Simulation summary

When Nb2CS MAX phase is calculated with r2SCAN, the percent a-axis strain at 1% volumetric strain is 0.40 and the percent c-axis strain at 1% volumetric strain is 0.20.
When SrSeO4 in P21/c (at 300 K) is calculated with r2SCAN, the frequency ω at which the normalized cumulative κL reaches 50% is 50 cm-1 and the frequency ω at which the normalized cumulative κL reaches 90% is 196 cm-1.
When CaB2O2(OH)4 in C2/c is calculated with r2SCAN, the convex hull distance ΔE_hull is 1 meV per atom, the cohesive energy of the solid is 5.21 eV/atom and the density is 2.55 g cm⁻³. Experimentally, it has a density of 2.54 g/cm³ (vimsite).
We ran HSE06+SOC on electrons in 6H-SiC in P63mc and found that its thermopower at 900 K for a doping level of 1e+18 cm⁻³ is -678 uV/K, its thermopower at 900 K for a doping level of 1e+19 cm⁻³ is -480 uV/K and its thermopower at 900 K for a doping level of 1e+20 cm⁻³ is -283 uV/K.
We ran r²SCAN+SOC on Cu2MgSiSe2S2 in C2 and found that its undoped conductivity σ divided by scattering time τ at 900 K is 0.00024 ×10¹⁸ per Ω m s.
We ran HSE06+SOC on p-type carriers in CuSnIrS4 in Imma and found that its thermopower at room temperature for a doping level of 1e+18 cm⁻³ is 580 uV/K, its thermopower at room temperature for a doping level of 1e+19 cm⁻³ is 382 uV/K, its thermopower at room temperature for a doping level of 1e+20 cm⁻³ is 193 uV/K and its thermopower at room temperature for a doping level of 1e+21 cm⁻³ is 64 uV/K.
When SrP2 in P21/c (at 300 K) is calculated with r2SCAN, the phonon thermal conductivity in the a direction inside one 100 nm grain is 1.2 W m⁻¹ K⁻¹, the lattice thermal conductivity along the b axis within a single 100 nm grain is 0.92 W m⁻¹ K⁻¹ and the lattice thermal conductivity along the c axis within a single 100 nm grain is 1.1 W m⁻¹ K⁻¹.
We ran r2SCAN on CdZn2S3 in Cc (T = 300 K) and found that its third-order force as a percentage of the second-order force for classical thermal displacements is 21, its percentage contribution of four-phonon processes to the scattering of heat-carrying phonons is 17 and its coherences' conductivity κC as a percentage of total lattice thermal conductivity is 1.